First-principles data

| formula | system | theory | q_ads (Bader) [e] | adsorbate-induced work function change [eV] | ω_max of the adsorbate (harmonic) [cm⁻¹] |
|---|---|---|---|---|---|
| CH3OH adsorbed on Ru(0001) precovered with 5.9 CO per nm² | 1.02 nm² cell | rev-vdW-DF2 | 0.09 | -0.45 | 3333 |